Computed values

quartz (silicon(IV) oxide) [P3₂21], pair made of a germanium-for-silicon substitution and an aluminum-for-silicon substitution, charge 0, spin 1/2, about C1 symmetry, nucleus: O with 1 Si at 1.59 Å and 1 Al at 1.69 Å, 2.72 Å from the atom with the most spin | hybrid DFT (HSE06) (remark: HSE06, which gave the structure, may spread the hole too far) | oxygen-17 hyperfine interaction tensor eigenvalue closest to zero 6.34 MHz | ¹⁷O principal hyperfine coupling constant (middle by magnitude) 6.70 MHz | ¹⁷O HFC principal value A_ii (greatest in magnitude) -21.9 MHz | core-polarisation term of the isotropic ¹⁷O HFCC 7.80 MHz
pristine surface of amorphous InGaZnO₄, F atom (bonded to C; F-C 1.35 Å; one of 5 alike) of intact adsorbed hexafluorobutadiene, coverage 0.86 per nm² | PBEsol ΔSCF on r²SCAN+rVV10 geometries (remark: its lab check passed, but had no case like this; one small patch, and a learned potential made the glass; a bond of the surface opens) | F 1s binding energy (referenced to the vacuum level of the adsorbate-free surface, calibrated to one measured line) 692.44 eV
Si(111), with one H on each top Si atom, etch step H2O2(g) → H2O (near the surface, with no covalent bond to it) + O (on its neighbour Si and the site's own Si), with the surface's Si-Si (the named bond) parted (the first reaction of H2O2 near the Si-Si back bond of (*Si)3SiF), 1.15 nm² cell | HSE06-D3(BJ)//r²SCAN+rVV10 (remark: r2SCAN+rVV10 missed its lab check on barriers; another bond may react more easily) | activation energy E_a, referenced to the adsorbed state 1.01 eV | energy of the transition state relative to the isolated reactants 0.77 eV | activation barrier in the reverse direction 5.51 eV | E_a,overall (largest rise from any state to a later one) 1.01 eV
intergranular C in bcc Mo (Σ19 (116)[11̄0] symmetric tilt boundary), interstitial, 1.63 solute atoms per nm² | LAK + Landauer transport (remark: the same calculation in r2SCAN missed its lab check on pure metals' clean boundaries; may not be converged) | change in specific resistance relative to the clean grain boundary -0.092 fΩ m² | RA product 0.805 fΩ m² | average reflection probability R 48.9 % | Landauer conductance per unit area 0.6079 ×10¹⁵ S/m²
amorphous Al2O3 with 7.2 OH per nm², reaction [CH3S]* + MoCl5 → Cl* + [CH3S]MoCl4 at a full inhibitor layer of methanethiol (bound by MeSH + OH* → CH3S* + H2O; 4.5 per nm²), less one molecule per cell,, 1.11 nm² cell | rev-vdW-DF2//r²SCAN+rVV10 (remark: not checked against measurements; one patch of a glass that a learned potential made; the slab has a lower form) | ΔE, separated reactants → adsorbed products -1.60 eV | reaction energy between isolated reactants and isolated products -0.90 eV
Rh2Si [Pnma], (100) surface, outer planes as cut: Rh/Si/Si/Rh at depths of 0.0/0.3/0.7/1.0 Å, axes: 5.5 × 3.9 × 7.4 Å | optB88-vdW//rev-vdW-DF2 (remark: not checked against measurements) | surface energy (at mid-range chemical potentials) 1.9 J/m2
cyclo[C(O)CCHCHCCHCHCH₂](ads) → CCHCHCCHCHCH₂CO(ads) on Rh(211) | harmonic transition-state theory on optB88-vdW//rev-vdW-DF2 (remark: the same calculation in rev-vdW-DF2 missed its lab check on barriers) | log10 of the rate constant of the forward reaction in s⁻¹ at 200 °C 9.6 | log10 of the rate constant of the forward reaction in s⁻¹ at 300 °C 10.2 | log10 of the rate constant of the forward reaction in s⁻¹ at 400 °C 10.7 | log10 of the reverse rate constant in s⁻¹ at 300 °C 0.6
GaN (gallium mononitride) [P6₃mc], sulfur on the nitrogen sublattice at a threading screw dislocation with b = [0001], Burgers vector [0001], line along [0001], lowest core structure found, one defect per 10.4 Å of line | DFT (r2SCAN) (remark: this method missed its lab check in Si) | E_b to the dislocation (E_b > 0 attractive), E_F − E_VBM = 1.02 eV 1.81 eV | E_b to the dislocation (E_b > 0 attractive), E_F − E_VBM = 2.25 eV 1.90 eV
hydroxyl-covered monoclinic HfO₂(1̄11) with OH densities of 2.3 nm⁻² (terminal) and 2.3 nm⁻² (bridging), surface Hf atom (bonded to 6 O, and to N of the adsorbate; 1.7 Å below the adsorbate-free surface's top heavy atom; one of 2 alike) beside intact adsorbed Zr(NMe2)4, coverage 0.76 per nm² | r²SCAN ΔSCF on r²SCAN+rVV10 geometries (remark: its lab check passed, but had no case like this; its calibration, in a metal, may not carry over; at best metastable, as a reacted form is lower; less sure for a transition metal in a compound) | Hf 4f7/2 binding energy (referenced to the vacuum level of the adsorbate-free surface, calibrated to one measured line) 21.27 eV
gaseous SnMe3(NMe2)⁺, doublet, cation of: (dimethylamido)trimethyltin | ωB97X-D3(BJ) | ZPVE 5.171 eV
Si_Al substitution in the W(110)/amorphous Al₂O₃/W(110) sandwich containing 6.2 extra O per nm², 3.1 Å from the electrode's outer plane at interface 1, in the amorphous Al2O3, at a site bonded to 4 O, 8.8×10¹³ per cm² | DFT (r2SCAN) (remark: one site in one model) | nearest-neighbour distance of the Si atom (Si–O) 1.6 Å
β-trisilicon tetranitride [P6₃/m], pair made of a silicon vacancy and a carbon-for-silicon substitution, charge 0, spin 1, about C1 symmetry, nucleus: N with 2 Si at 1.63 to 1.64 Å, 2.97 Å from the atom with the most spin | DD-PBE0 on HSE06 geometries (remark: the ground state is unsure) | a_iso(¹⁴N) 7.31 MHz | dipolar hyperfine coupling T of ¹⁴N (A∥ = A_iso + 2T) 2.03 MHz | e²Qq/h (¹⁴N) -0.96 MHz | ∫(ρ↑ − ρ↓) dV over the atom's Voronoi cell 0.084 electrons
bare Ru(0001) slab, reaction MoCl5 → MoCl4* + Cl* at a full inhibitor layer of acetic acid (bound by AcOH → C2H3O2* + ½ H2; 7.6 per nm²), 1.57 nm² cell, gas at 10 Pa | transition-state theory on rev-vdW-DF2//r²SCAN+rVV10 (remark: not checked against measurements; a product has no bond to the surface, and might desorb; each molecule is taken to wait as the bound ion; the adsorbed precursor is ionized, so this holds only at about one per cell; the inhibitors move aside, over an unknown barrier; the product can fall back, so it assumes a further step that takes 1 s; with estimated vibrations) | log10(net TOF / s⁻¹) at 250 °C, without competing reactions -15.1 | log10(net TOF / s⁻¹) at 400 °C, without competing reactions -14.9 | log10(net TOF / s⁻¹) at 550 °C, without competing reactions -14.7
amorphous In-Ga-O with In:Ga = 2:1, In atom (neighbours O at 2.06, 2.07, 2.15, 2.21 and 2.38 Å; nearest metal In at 3.19 Å; 2.61 Å from the defect) at an O vacancy (charge +2; the missing O was bonded to 3 In and 1 Ga; nearest metals Ga at 2.1 Å, In at 2.2 Å, In at 2.6 Å, In at 2.6 Å and Ga at 3.3 Å) | LAK ΔSCF on r²SCAN geometries (remark: not checked against measurements; a learned potential made the glass; without the cell's charged background, about 0.2 eV higher per unit of positive charge) | In 3d core-level binding energy shift relative to the In average in the defect-free film 0.76 eV
amorphous Ga-Zn-O with Ga:Zn = 1:1, O atom (bonded to 2 Ga and 1 Zn at 1.81 to 1.98 Å), defect-free, quenched sample 1 | r²SCAN with semicore states (remark: such values missed their lab check; a learned potential made the glass) | ¹⁷O quadrupolar coupling constant C_Q 4.86 MHz
Zr5Sb3As [P63/mcm], r2SCAN structure | r²SCAN+SOC | ρ₀λ product along a (constant mean free path approximation) 23.8 ×10⁻¹⁶ Ω m² | product of bulk resistivity and electron mean free path for current along c, with constant mean free path 14.0 ×10⁻¹⁶ Ω m² | resistivity times electron mean free path (same λ for all states, from the directional mean of the conductivity) 19.3 ×10⁻¹⁶ Ω m²